DFT results

We ran r2SCAN meta-GGA on an O atom (bonded to 1 In, 1 Ga and 1 Zn; 2.11 Å from the defect) at interstitial H (charge -1; as a hydroxyl; nearest metals Zn at 2.4 Å, Zn at 2.5 Å, Ga at 2.5 Å, Zn at 2.9 Å and Zn at 3.1 Å) in melt-quenched amorphous InGaZnO<sub>4</sub> (quench rate 270 K/ps) (remark: not checked against measurements; a learned potential made the glass; metals trap two of the electrons, and in HSE06 such forms are almost never as stable as charge +1; without the cell's charged background, about 0.2 eV higher per unit of positive charge; with the core hole its sign may differ) and found that its initial-state O 1s binding-energy shift (relative to its element's mean in the defect-free film) is -0.11 eV and its initial-state O 1s binding-energy shift (relative to the same atom without the defect) is 0.29 eV. We ran RPBE on r2SCAN+rVV10 geometries on one Sb atom on a substrate-free 1T-SnS<sub>2</sub> single layer with an isolated S vacancy in the upper atomic plane of S (remark: not checked against measurements) and found that its barrier to pass through the sheet from where it lands (from above) is 2.05 eV and its barrier to pass through the sheet from where it lands (from below) is 1.77 eV. We ran r2SCAN+rVV10 on a full inhibitor layer of diethyl disulfide (bound by Et2S2 → Et2S2*) on amorphous HfO2 with 6.7 OH per nm² (1.19 nm² cell, 0.8 molecules per nm²) (remark: one more molecule would fit; one patch of a glass that a learned potential made; this layer may not form) and found that its fraction of the surface covered by the molecules' van der Waals spheres is 0.33, its diameter of the widest opening is 7.5 Å and its mean height of the molecules' top atoms above the surface is 2.8 Å. We ran HSE06 hybrid DFT on a near-interface O vacancy in SiO<sub>2</sub>/Si<sub>3</sub>N<sub>4</sub> (0.2 Å into the amorphous Si3N4 from interface 1, at a site bonded to 2 Si) (remark: one site in one model; the carrier is trapped on other atoms nearby) and found that its net spin moment (charge state -1) is 1 μB, its shortest distance across the vacancy, Si-Si (charge state -1) is 2.42 Å and its largest Hirshfeld spin of one atom, on Si (charge state -1) is 0.51 μB. When gaseous BMe(NMe2) (name: (dimethylamido)(methyl)boron) is calculated with ωB97M-V without VV10//ωB97X-D3(BJ) (remark: not checked against measurements), the mean static electronic polarizability is 10.2 Å³. When m-phase ZrO<sub>2</sub> (P21/c) containing magnesium at 3.12% and molybdenum at 3.12% of all cations (stress-free, one quasi-random Zr30MgMoO64 cell) is calculated with DFT-LDA (remark: not checked against measurements), the shortest edge of the pseudocubic cell is 5.075 Å, the middle edge of the pseudocubic cell is 5.168 Å and the longest edge of the pseudocubic cell is 5.230 Å. We ran LAK + Boltzmann transport with a constant relaxation time on FeSi-type ReSi (r2SCAN structure) (remark: the same calculation in r2SCAN missed its lab check on Hall coefficients for a constant mean free path; the mean Hall coefficient's sign depends on the scattering that is assumed) and found that its ordinary weak-field Hall coefficient at 295 K (negative if electron-like) is -0.377 ×10⁻¹⁰ m³/C. When the gas-phase dissociative electron attachment e⁻ + TeH(vinyl) → TeH + C2H3⁻ is calculated with r2SCAN-D4//ωB97X-D3(BJ) (remark: not checked against measurements), the thermochemical threshold energy at 0 K is 1.95 eV. We ran B3LYP-D4/C-PCM on the second intermediate in the aqueous cleavage of the Si-O bond of Si(OSi(OH)3)2F-OSi(OH)3 (a cluster model of SiO2) by HF (3 further explicit waters, etchant at 1 mol/L, associative path; at this point: adduct) and found that its Si-O distance (bond to the leaving group) is 2.028 Å. When the reaction Ge-O + HF → Ge-F + H-O of one molecule with one Ge-O bond in GeO<sub>2</sub> glass (at one 1.76 Å bond picked for a low transition state, with the attacked Ge bonded to 4 O, and the leaving O to 2 Ge at an angle of 110° to the bond, in the product) is calculated with r2SCAN+rVV10 (remark: a learned potential made the glass; the attacked bond doesn't fully break), the distance from the attacked Ge to the leaving O is 1.98 Å, the distance from the attacked Ge to the molecule's F is 1.77 Å, the distance from the molecule's F to the transferred H is 2.19 Å and the distance from the leaving O to the transferred H is 0.98 Å. When the aqueous cleavage of the Si-O bond of Si(NH2)2(OH)-OSiH3 (a cluster model of silicon oxynitride) by HF (3 further explicit waters, etchant at 1 mol/L, associative path) is calculated with r2SCAN-D4/SMD//B3LYP-D4 (remark: this method missed its lab check), the Gibbs energy of the reactant complex relative to the separated reactants (25 °C) is -9.8 kJ/mol, the Gibbs energy of the first transition state relative to the separated reactants (Si-O forms, 25 °C) is 18.9 kJ/mol, the Gibbs energy of the first intermediate relative to the separated reactants (adduct, 25 °C) is -8.0 kJ/mol, the Gibbs energy of the second transition state relative to the separated reactants (2 H transfers, 25 °C) is -0.3 kJ/mol, the Gibbs energy of the second intermediate relative to the separated reactants (adduct, 25 °C) is -9.9 kJ/mol and the Gibbs energy of the third transition state relative to the separated reactants (3 H transfers, 25 °C) is -7.5 kJ/mol. When the gas-phase dissociative ionization e⁻ + ZrCl2(NEt2) → ZrCl2⁺ + NEt2 + 2 e⁻ is calculated with ωB97M-V//ωB97X-D3(BJ) (remark: not checked against measurements), the thermochemical threshold energy at 0 K is 11.28 eV. When an O atom (bonded to 3 In; 2.87 Å from the defect) at interstitial H (charge -1; as H on metal; nearest metals In at 1.8 Å, In at 2.0 Å, In at 2.5 Å, In at 3.3 Å and In at 3.7 Å) in In<sub>2</sub>O<sub>3</sub> in the amorphous phase is calculated with r2SCAN meta-GGA (remark: such values missed their lab check; a learned potential made the glass; usually not the lowest form at this charge), the quadrupole coupling C_Q of ¹⁷O is 5.41 MHz and the field-gradient asymmetry η is 0.24. When the reaction Rh(C2H4)2(Cp)* + O* → Rh(C2H4)2* + cyclo[CH(O)CHCHCHCH]* on Rh(211) is calculated with harmonic transition-state theory on optB88-vdW//rev-vdW-DF2 (remark: the same calculation in rev-vdW-DF2 missed its lab check on barriers; the barrier may be far too high, as the path may not begin at the reactant's lowest pose; only an estimate, as no saddle converged), the log10 of the forward rate constant in s⁻¹ (200 °C, per site at unit coverages) is 5.7, the log10 of the forward rate constant in s⁻¹ (300 °C, per site at unit coverages) is 7.1 and the log10 of the forward rate constant in s⁻¹ (400 °C, per site at unit coverages) is 8.1. When *SiFI₃ → *SiFI₂ + *I on t-WSi₂(112) (tetragonal phase, Si-terminated) is calculated with RPBE//rev-vdW-DF2 (remark: the saddle is mainly another motion than the bond's breaking; the reactant is unbound in this method, so this means little), the activation barrier from the adsorbed reactant is 0.34 eV. When a Zn atom (bonded to 3 O; 3.27 Å from the defect) at an O vacancy holding one H (charge +1; as H on metal; the missing O was bonded to 1 In, 1 Ga and 1 Zn; nearest metals Ga at 1.8 Å, Zn at 2.0 Å, In at 2.5 Å, Zn at 3.3 Å and In at 3.8 Å) in amorphous 5:1:6 indium-gallium-zinc oxide is calculated with r2SCAN meta-GGA (remark: not checked against measurements; a learned potential made the glass; without the cell's charged background, about 0.2 eV higher per unit of positive charge; with the core hole its sign may differ), the initial-state Zn 1s binding-energy shift (relative to its element's mean in the defect-free film) is 0.48 eV and the initial-state Zn 1s binding-energy shift (relative to the same atom without the defect) is -0.13 eV.